Calculated properties

Crystal, Functional, Remark, Distance to the closest Rh atom at the foot of the step [Å], net Bader charge at the bottom of the step [e], Magnitude of the Hirshfeld spin moment at the step's foot [μ_B]
a single W adatom at an A step (with a square microfacet) of Rh(111), DFT (PBEsol), "the adatom is metastable, as it's lower once it enters or rearranges the surface", 2.38, 0.84, 0.00